Simulation summary

Task: estimate the r2SCAN+rVV10 result for the yttrium scandium carbide YScC [No. 11].
Answer: second-order elastic constant C44 13.2 GPa, second-order elastic constant C55 16.1 GPa, second-order elastic constant C66 62.2 GPa, second-order elastic constant C15 6.0 GPa, second-order elastic constant C25 -8.4 GPa and second-order elastic constant C35 3.0 GPa

Task: estimate the r²SCAN result for La4Pt5Au2 [P2/m].
Answer: second-order elastic constant C44 31.6 GPa, second-order elastic constant C55 25.4 GPa, second-order elastic constant C66 19.1 GPa, second-order elastic constant C15 -20.4 GPa, second-order elastic constant C25 2.2 GPa and second-order elastic constant C35 -7.3 GPa

Q: What does r2SCAN+rVV10 give for C8H4O6U [No. 15]?
A: The second-order elastic constant C44 is 17.0 GPa, the second-order elastic constant C55 is 12.5 GPa, the second-order elastic constant C66 is 7.2 GPa, the second-order elastic constant C15 is -0.9 GPa, the second-order elastic constant C25 is -10.3 GPa and the second-order elastic constant C35 is -22.6 GPa.

Task: estimate the r²SCAN result for the Sr-Rh-Ga compound Sr2RhGa3 [No. 194].
Answer: second-order elastic constant C11 87.3 GPa, second-order elastic constant C12 23.6 GPa, second-order elastic constant C13 44.7 GPa, second-order elastic constant C33 154 GPa and second-order elastic constant C44 47.3 GPa

Q: What does r2SCAN+rVV10 give for C18H16N14O2Zn [No. 2]?
A: The second-order elastic constant C11 is 31.3 GPa, the second-order elastic constant C12 is 20.1 GPa, the second-order elastic constant C13 is 19.0 GPa, the second-order elastic constant C22 is 72.3 GPa, the second-order elastic constant C23 is 52.6 GPa and the second-order elastic constant C33 is 62.1 GPa.

Task: estimate the r2SCAN+rVV10 result for C14H18BrNOS [No. 4].
Answer: second-order elastic constant C46 1.3 GPa

Task: estimate the r²SCAN result for MgSe2O7 [P-1].
Answer: second-order elastic constant C24 -0.4 GPa, second-order elastic constant C25 2.8 GPa, second-order elastic constant C26 -12.2 GPa, second-order elastic constant C34 -2.4 GPa, second-order elastic constant C35 -4.9 GPa and second-order elastic constant C36 -10.8 GPa

Q: What does r²SCAN give for Y2O2(O2) [No. 12]?
A: The second-order elastic constant C11 is 194 GPa, the second-order elastic constant C12 is 157 GPa, the second-order elastic constant C13 is 102 GPa, the second-order elastic constant C22 is 236 GPa, the second-order elastic constant C23 is 119 GPa and the second-order elastic constant C33 is 220 GPa.